Simulation summary

formula, symmetry, method, average volume per atom [Å³ per atom]
PtRb₂Br₄, P4/mmm, r²SCAN+rVV10, 35.8
Nd₂O₆, R3̄c, DFT-r2SCAN, 13.0